DFT results

formula & symmetry & theory & result \\
\hline
HfZrCSe & R3m & DFT-PBEsol & B$_0$ 171 GPa \\
CaMg$_2$As$_2$ & P$\bar{3}$m1 & DFT-r2SCAN & computed band gap 1.67 eV \\
Hf$_2$PdSb$_3$ & P$\bar{4}$m2 & DFT-HSE06 & E$_f$ -0.62 eV atom⁻¹ \\
Zr2CrN & P-3m1 & DFT-PBEsol & C33 228.3 GPa; C44 62.10 GPa; highest Γ-point phonon frequency of the simulation cell 512.7 cm^-1; largest atomic spin magnetic moment 2.377 Bohr magnetons; Poisson's ratio from the Hill-averaged bulk and shear moduli 0.243; longitudinal sound velocity v$_l$ (polycrystalline) 5.884 km s⁻¹ \\